| crystal | symmetry | system | theory | remark | result |
|---|---|---|---|---|---|
| Mo | Im-3m | Mo-site Ir impurity at the edge dislocation (b = 1/2⟨111⟩), 1/2⟨111⟩(110) slip system, dislocation line along ⟨112⟩, one defect every 7.7 Å along the dislocation | GGA-PBEsol | the same calculation in r2SCAN missed its lab check in other metals | Eb to the dislocation, positive if attractive 1.04 eV |
| gas-phase dissociation PCl2(OSiMe3) → PCl2 + OSiMe3 | - | - | r2SCAN-D4//ωB97X-D3(BJ) | not checked against measurements | bond dissociation energy D_0 4.15 eV |
| gaseous CrO | - | name: chromium monoxide | PBE0-D3(BJ)//ωB97X-D3(BJ) | not checked against measurements; a ground state's spin is unsure | electron affinity (adiabatic) 1.16 eV; E(neutral) − E(anion) at the anion's equilibrium geometry 1.22 eV |
| an N dangling bond (backed by three Ga) near the interface of SiO2 on the polar faces of GaN | - | 0.8 Å into the GaN from interface 2, the N face, (000-1), of GaN against SiO2, total charge 0, reaction: N• + H2 → N-H + H | RPBE | one path at one site in one model; a higher saddle may be missing; not checked against measurements | forward energy barrier 0.89 eV; reverse barrier 1.07 eV |
| rutile TiO2 with 1 Ti replaced by Y and 1 by Ta in a supercell of 16 formula units | - | stress-free Cm structure, most stable atomic arrangement found, ideal rutile cell setting (a ≤ b) | PBEsol on r2SCAN+rVV10 geometries | not checked against measurements; the rutile cell can't hold a distortion that may lower it | average titanium Born charge along a 6.14 e; mean titanium dynamical effective charge along the b axis 6.14 e; ⟨Z*cc⟩ of Ti 7.35 e; average yttrium Born charge along a 4.43 e; mean yttrium dynamical effective charge along the b axis 4.43 e; ⟨Z*cc⟩ of Y 4.95 e |
| Mo2C | Pbcn | interstitial copper atom | RPBE on r2SCAN geometries | not checked against measurements | dissolution energy of Cu, referenced to bulk Cu 3.94 eV |
| isolated neutral Nb–Ag atom pair | - | energy: CM frame, scattering: classical, potential: repulsive part, state: lowest found | scalar-relativistic ωB97M-V | not checked against measurements | momentum transfer cross-section σmt at a collision energy of 100 eV 4.80 Å²; momentum transfer cross-section σmt at a collision energy of 300 eV 3.10 Å²; momentum transfer cross-section σmt at a collision energy of 1000 eV 1.80 Å²; momentum transfer cross-section σmt at a collision energy of 3000 eV 0.969 Å² |
| clean (100)-oriented TiN surface | - | reaction benzaldehyde → C7H5O* + H* (by C-H scission, on the surface's metal atoms), 1.16 nm² of surface per supercell | r2SCAN+rVV10 | this method missed its lab check on barriers | transition-state energy relative to the adsorbed state 1.93 eV; ETS relative to the separated reactants -0.41 eV |
| CdCl2-type NiI2 | R-3m | - | RPBE//rev-vdW-DF2 | not checked against measurements; open d shells are described poorly without a U | Gibbs formation energy at 200 °C under 1 bar I2, from solid Ni, harmonic phonons 0.144 eV per atom; Gibbs formation energy at 300 °C under 1 bar I2, from solid Ni, harmonic phonons 0.195 eV per atom; Gibbs formation energy at 400 °C under 1 bar I2, from solid Ni, harmonic phonons 0.245 eV per atom |
| a single Ru adatom on Cu(100) with Mo in a quarter of its top layer | - | - | GGA-PBEsol | the same calculation in r2SCAN+rVV10 missed its lab check on metal adatoms; the added element's arrangement is assumed | adsorption energy referenced to the isolated gas-phase atom (negative if bound) -6.539 eV |
| low-density a-InGaZnO4 (ρ = 5.53 g/cm³) | - | Ga atom (bonded to 4 O; 2.79 Å from the defect) at interstitial H (charge -1; as H on metal; nearest metals Zn at 1.8 Å, In at 1.9 Å, Zn at 2.5 Å, Ga at 2.8 Å and In at 3.1 Å) | HSE06 on r2SCAN geometries | such values missed their lab check; a learned potential made the glass; usually not the lowest form at this charge | ⁷¹Ga quadrupole coupling C_Q (eQV_zz/h) -15.0 MHz |
| α-cristobalite SiO2(101) with 4.9 single silanols per nm² | - | reaction O-Hf(NEtMe)3* + O3 → O-Hf(NEtMe)2(NMeCHMe-OOOH)* (oxidant's insertion; following O-H* + Hf(NEtMe)4 → O-Hf(NEtMe)3* + HNEtMe; the grafted Hf is bonded to one O and one OH of the surface), 1.63 nm² cell | rev-vdW-DF2//r2SCAN+rVV10 | not checked against measurements; an electron probably moves on adsorption; its electronic state is in doubt; the surface has already gained unpaired spins | E_ads of the unreacted molecule (negative = bound) -1.45 eV |
| reaction Ti(N(CH3)2)* + H* → Ti* + HN(CH3)2* on Si-terminated C49-TiSi2(021) (axes a < c < b) | - | - | rev-vdW-DF2 | this method puts whole depositions too far uphill | energy change of the surface reaction, each species adsorbed on its own 0.75 eV |
| wurtzite GaN alloyed with Be and Zr at 16.7% and 16.7% of the cation sites, respectively | - | no applied stress, one SQS realization with cell contents Ga32Be8Zr8N48, uniformly poled (one domain) | GGA-PBEsol | not checked against measurements | C11 287 GPa; C12 131 GPa; C13 117 GPa; C33 266 GPa; C44 80 GPa |
| pseudomorphic Ag on Ir(110) | - | - | RPBE | the same calculation in r2SCAN+rVV10 missed its lab check on wetting | incremental formation energy per atom of layer 1 vs. unstrained bulk metal (negative values indicate wetting) -0.54 eV; film growth energy per atom for monolayer 2, referenced to the relaxed bulk metal 0.02 eV; film growth energy per atom for monolayer 3, referenced to the relaxed bulk metal 0.04 eV; energy per unit area to cover the bare substrate with one monolayer taken from the bulk metal -0.81 J m⁻²; Eb per atom at 1 ML vs. free atoms (positive = bound) 2.56 eV; subsurface burial energy of the first monolayer, per atom (negative if burial is favored) 1.93 eV |
| product-side complex along the gas-phase abstraction path from WCl6 + CH3 to WCl5 + CH3Cl | - | multiplicity: doublet | PBE0-D3(BJ)//ωB97X-D3(BJ) | not checked against measurements; strong spin-orbit coupling is left out | H(298 K) − ΣH(free reactants, 298 K) -159.5 kJ/mol |
| adsorbed SiH3I on Ni/Si-terminated NiSi(111) | - | - | optB88-vdW//rev-vdW-DF2 | the same calculation in rev-vdW-DF2 missed its lab check | surface binding energy of the adsorbate, Eb (negative if bound) -0.58 eV; formation energy relative to SiH4(g), HI(g) and H2(g) -1.25 eV |
| Si(110), with one H on each top Si atom | - | etch step (*Si)(*SiH)SiH2 + H(g) → (*SiH)SiH3 + *Si• (H• breaking the Si-Si back bond; once the site has reacted with 1 H2), 1.25 nm² cell | r2SCAN+rVV10 | this method missed its lab check on barriers; for an etchant aimed at that atom, though a free one may go elsewhere; no saddle was found; semilocal DFT tends to lower or remove radicals' barriers | activation energy relative to the start of the reaction path 0.00 eV |
| Si3N4 | - | N recoil, β-phase Si3N4, 46.9 eV primary knock-on atom from a site off the C3 axes, 3-fold coordinated by Si, 182-atom simulation cell at 0 K, launched roughly 3° off the direction that compresses one of its bonds, 3° from head-on with a bonded neighbour, 90° to the c-axis, aimed to miss the Si atom 1.7 Å ahead by 0.1 Å, one run | r2SCAN molecular dynamics | - | recoil atom kinetic energy after 293.87 fs 0.30 eV |
| gaseous IrOBr | - | name: bromooxoiridium | r2SCAN-D4//ωB97X-D3(BJ) | not checked against measurements; a ground state's spin is unsure | electron affinity (adiabatic) 2.61 eV; E(neutral) − E(anion) at the anion's equilibrium geometry 2.63 eV |
| amorphous HfO2 with 6.7 OH per 100 Å² of surface | - | reaction O-H* + HfI4 → O-HfI3* + HI, 1.19 nm² of surface per supercell | r2SCAN+rVV10 | this method missed its lab check on barriers; one patch of a glass that a learned potential made | transition-state energy relative to the adsorbed state 0.79 eV; ETS relative to the separated reactants -2.14 eV |
| Pd5GaP | P4/mmm | structure optimized with r2SCAN | r2SCAN+SOC + Boltzmann transport with a constant relaxation time | the same calculation in r2SCAN missed its lab check on Hall coefficients for a constant mean free path; the lattice has imaginary phonons at 295 K in one or more functionals; the mean Hall coefficient's sign depends on the scattering that is assumed | normal Hall coefficient at 295 K (low field along a, negative for n-type conduction) 3.77 ×10⁻¹⁰ m³/C; 295 K low-field ordinary Hall coefficient (B along c, electrons negative, holes positive) 0.796 ×10⁻¹⁰ m³/C; low-field ordinary Hall constant at 295 K, averaged over field directions (positive if hole-like) 2.78 ×10⁻¹⁰ m³/C |
| amorphous In-Ga-Zn oxide (In:Ga:Zn = 10:1:1) | - | In atom (bonded to 5 O; 2.88 Å from the defect) at interstitial H (charge +1; as a hydroxyl; nearest metals In at 2.5 Å, In at 2.6 Å, In at 2.7 Å, In at 2.9 Å and In at 3.1 Å) | LAK on r2SCAN geometries | such values missed their lab check, which had only other elements; a learned potential made the glass; includes a lasting rearrangement of the glass; the sign means little, as η is near 1 | quadrupole coupling constant C_Q of ¹¹⁵In 131 MHz |
| LuPt2Si | Pnma | r2SCAN structure, axes c < b < a | r2SCAN+SOC + Boltzmann transport with a constant mean free path | not checked against measurements | transverse orbital magnetoresistance Δρ/ρ at Bλ = 100 T nm (averaged over three axes) 2.3 %; transverse orbital magnetoresistance Δρ/ρ at Bλ = 1000 T nm (averaged over three axes) 59 %; ordinary (orbital) longitudinal magnetoresistance averaged over three axes at a field–mean-free-path product of 100 T nm 0.83 %; ordinary (orbital) longitudinal magnetoresistance averaged over three axes at a field–mean-free-path product of 1000 T nm 20 % |